Computed values

LDA gives Ni2LaMgSb2 (P-3m1) a D(E) averaged from about 0.2 eV below to about 0.2 eV above EF of 0.539 states/eV per atom.
rev-vdW-DF2 predicts that HgPbSe2 (Amm2) has a D(E) averaged from about 0.2 eV below to about 0.2 eV above EF of 0.342 states/eV per atom and a ⟨vF⟩ of 3.827 10⁵ m/s.
PBEsol predicts that MgCu3 (Pm-3m) (on the lattice of Cu3Ag) has a D(E) averaged from about 0.2 eV below to about 0.2 eV above EF of 0.309 states/eV per atom, a G_Hill of 46.88 GPa, an E_Hill of 123.9 GPa, an elastic stiffness constant C11 of 146.8 GPa, an elastic stiffness constant C12 of 100.3 GPa and an elastic stiffness constant C44 of 74.72 GPa.
PBEsol gives Ni4PtCo (Pm) a D(E) averaged from about 0.2 eV below to about 0.2 eV above EF of 1.322 states/eV per atom, a near-EF spin polarization of -69.43 % and a maximum local spin moment of 1.807 μ_B.
r²SCAN+rVV10 predicts that CrRb3Te4 (I-43m) has a D(E) averaged from about 0.2 eV below to about 0.2 eV above EF of 0.644 states/eV per atom, a near-EF spin polarization of 98.10 % and a maximum local spin moment of 2.394 μ_B.
LDA gives ReHf2S5Te (Cm) (remark: doubtful: the average over energy may be far from the value at the Fermi level itself, and can even change the other way) a D(E) averaged from about 0.2 eV below to about 0.2 eV above EF of 0.498 states/eV per atom.
HSE12s+SOC predicts that LuIrAl (P-62m) (-3.6% biaxial strain in the (0001) plane, other dimensions held) has a D(E) averaged from about 0.2 eV below to about 0.2 eV above EF of 0.562 states/eV per atom, an E_strained − E_unstrained of 44.90 meV/atom and an average in-plane stress (tensile positive) of -11.61 GPa.
HSE06+D3(BJ) gives Zr2HfSTe5 (Cm) (-1% biaxial strain in the (001) plane) a D(E) averaged from about 0.2 eV below to about 0.2 eV above EF of 0.122 states/eV per atom.
TPSS gives Ti2ReS2Se4 (P3m1) a D(E) averaged from about 0.2 eV below to about 0.2 eV above EF of 0.404 states/eV per atom.
LDA gives ZrSrPI (R3m) (remark: doubtful: the average over energy may be far from the value at the Fermi level itself, and can even change the other way) a D(E) averaged from about 0.2 eV below to about 0.2 eV above EF of 0.429 states/eV per atom.
r2SCAN predicts that CoNi3Se2S2 (Cmm2) has a D(E) averaged from about 0.2 eV below to about 0.2 eV above EF of 0.607 states/eV per atom, a near-EF spin polarization of 47.21 % and a maximum local spin moment of 1.547 μ_B.
PBEsol gives Co2Ru3Si5 (R-3m) a D(E) averaged from about 0.2 eV below to about 0.2 eV above EF of 0.515 states/eV per atom, a near-EF spin polarization of 41.55 % and a maximum local spin moment of 0.602 μ_B.
rSCAN gives SnIrFeMg (F-43m) a D(E) averaged from about 0.2 eV below to about 0.2 eV above EF of 1.306 states/eV per atom, a ⟨vF⟩ of 2.552 10⁵ m/s, a near-EF spin polarization of -67.12 % and a maximum local spin moment of 2.536 μ_B.
LDA predicts that NbRuGe (P-6m2) has a D(E) averaged from about 0.2 eV below to about 0.2 eV above EF of 0.492 states/eV per atom and a ⟨vF⟩ of 5.750 10⁵ m/s.
r2SCAN predicts that Mo2NbTiO6 (R3) has a D(E) averaged from about 0.2 eV below to about 0.2 eV above EF of 0.199 states/eV per atom, a near-EF spin polarization of -90.04 % and a maximum local spin moment of 1.848 μ_B.
PBEsol predicts that Ti2Al2C3 (C2/m) has a D(E) averaged from about 0.2 eV below to about 0.2 eV above EF of 0.379 states/eV per atom.